Q: What does r2SCAN meta-GGA give for Sr2MgSe3 (Immm) (remark: doubtful)?
A: The electron band mass is 0.40 m₀.

Task: estimate the r2SCAN meta-GGA result for magnesium tantalate (C2/m) (remark: doubtful).
Answer: electron band mass 1.68 m₀

Q: What does r2SCAN+rVV10 give for Ag1 Cd1 Cu1 S2 Se2 Sn1 (P1) (remark: doubtful: the gap is so narrow that the bands may be inverted)?
A: The electron band mass is 0.06 m₀.

Task: estimate the TASK result for ordered Cd₀.₅Zn₀.₅S₀.₇₅Se₀.₂₅ (Pmm2).
Answer: electron band mass 0.21 m₀

Q: What does mBJ give for Ca1 N2 Sn1 (P4/nmm)?
A: The electron band mass is 0.29 m₀.

Q: What does r2SCAN meta-GGA give for Be1 Ge2 Mg1 P4 (I4̄) (remark: doubtful)?
A: The electron band mass is 0.50 m₀.

Task: estimate the HSE06 hybrid DFT result for Al1 B1 Te4 Zn1 (I4̄) (remark: doubtful).
Answer: electron band mass 0.20 m₀

Task: estimate the HSE06 hybrid DFT result for Al1 Cd3 Ga2 Sb3 Te3 (Cm).
Answer: electron band mass 0.06 m₀

Task: estimate the r2SCAN+D4 result for LiSb3O4Br2 (Amm2).
Answer: electron band mass 0.57 m₀

Q: What does r2SCAN+D3(BJ)-ATM give for Cl1 F3 K2 Pd1 (Amm2) (remark: doubtful)?
A: The electron band mass is 1.63 m₀.

Task: estimate the revTPSS result for Br1 Li2 N3 (P4/mbm).
Answer: electron band mass 0.60 m₀

Task: estimate the GGA-PBEsol result for ordered Mg₀.₂₅Hg₀.₂₅Zn₀.₅Se (I4̄2m).
Answer: electron band mass 0.09 m₀

Task: estimate the r2SCAN meta-GGA result for ordered Mo₀.₇₅W₀.₂₅O₃ (Cm) (remark: doubtful).
Answer: electron band mass 0.47 m₀

Q: What does r2SCAN+D3(BJ) give for potassium tellurite (P321)?
A: The electron band mass is 1.15 m₀.

Q: What does r2SCAN meta-GGA give for Ag1 In4 La1 S8 (R3m)?
A: The electron band mass is 0.14 m₀.

Task: estimate the GGA-PBEsol result for RbMgAgTe2 (I-4m2).
Answer: electron band mass 0.15 m₀

Q: What does TM give for ordered Mg₀.₈Zn₀.₂O (Immm)?
A: The electron band mass is 0.33 m₀.

Task: estimate the DFT-LDA result for As1 Be2 P1 Sr1 (I4mm) (remark: doubtful).
Answer: electron band mass 0.62 m₀

Q: What does DFT-LDA give for Ba3 O4 Zn1 (R3̄c)?
A: The electron band mass is 0.87 m₀.

Q: What does r2SCAN meta-GGA give for Li1 Se2 Y1 (R3m)?
A: The electron band mass is 0.66 m₀.

Q: What does DFT-LDA give for Ba4SbTe2Cl (I4/mmm) (remark: doubtful)?
A: The electron band mass is 0.32 m₀.

Q: What does GGA-PBEsol give for Ac1 Cs1 O2 (P6₃/mmc)?
A: The electron band mass is 0.55 m₀.

Q: What does DFT-LDA give for Cs1 K1 O1 (P4/nmm)?
A: The electron band mass is 0.48 m₀.

Task: estimate the PBEsol+D3(BJ) result for K1 S2 Tl1 (P6̄m2).
Answer: electron band mass 0.33 m₀

Task: estimate the mTASK result for B1 F1 Se1 (R3m).
Answer: electron band mass 0.34 m₀

Q: What does GLLB-SC give for B2 C1 Te1 (I4̄2d)?
A: The electron band mass is 0.27 m₀.

Task: estimate the GLLB-SC result for Mg1 S2 Te1 Zn2 (P3m1).
Answer: electron band mass 0.20 m₀

Task: estimate the SOGGA11 result for BaSrSi8O18 (P312).
Answer: electron band mass 0.71 m₀

Q: What does TASK give for lithium tellurite (P321)?
A: The electron band mass is 1.56 m₀.

Q: What does MN15-L give for H6 Sn1 Sr1 (Fm3̄m)?
A: The electron band mass is 0.55 m₀.

Q: What does PBEsol+D4+SOC give for Ca2 F2 Se1 (I4/mmm)?
A: The electron band mass is 0.53 m₀.

Q: What does HSE06 hybrid DFT give for Li4HF3 (Pm-3m)?
A: The electron band mass is 1.20 m₀.